DFT results

Compound, Space group, System, Method, Remark, Result
Na2O4PTl, I-42m, "sulfur on the oxygen site, 1 of 16 replaced", GGA-PBEsol, -, substitution energy 2.66 eV
NbPt5V4(101) surface, P4/mmm, 10.7-Å-thick slab, HSE06, -, work function 4.43 eV
BRh6Ti2(111) surface, Fm-3m, 9.0-Å-thick slab, GGA-PBEsol, -, surface energy 2.60 J/m²
BaIrO6Ru, P312, -, GGA-PBEsol, -, calculated band gap 0.00 eV
ZrTiS4, C2/m, "Br substituting for S (next to 2 Ti and 1 Zr), 1 in 24", DD-PBE0, doubtful, net spin moment of the cell 0.000 μB; largest spin moment on one atom 0.076 μB
AlGaSe3(11-20) surface, R3c, 6.4-Å-thick slab, HSE06, "doubtful: the cells may differ in a second way, such as a distortion that only some of them made, so their differences needn't come from the stated change", electron affinity 4.56 eV
BeS2Zn, I-42d, -, DD-r2SCANH, -, calculated widest gap near the Fermi level 4.618 eV; calculated gap between filled and empty levels 4.618 eV
Ga4Mg2Y, C2/c, -, PET-OMat-S (machine-learned potential), -, shear modulus (Hill average) 25.54 GPa; Young's modulus (Hill average) 66.72 GPa; Poisson's ratio (Hill average) 0.306; longitudinal speed of sound in a polycrystal 4.317 km/s; transverse speed of sound in a polycrystal 2.283 km/s; elastic Debye temperature 279.2 K